DFT results

[HSE06 ΔSCF on r2SCAN geometries] low-density amorphous InGaZnO4 (4.75 g/cm³), O atom (neighbours Ga at 1.82 Å (which has 3 O), Zn at 1.94 Å (4 O), In at 2.07 Å (5 O); 2.84 Å from the defect) at an O vacancy (charge 0; the missing O was bonded to 2 In and 1 Ga; nearest metals In at 1.7 Å, Ga at 1.7 Å, In at 1.8 Å, Zn at 3.4 Å and In at 3.8 Å) (remark: not checked against measurements; a learned potential made the glass): O 1s binding energy relative to the average for oxygen in the defect-free film = 0.04 eV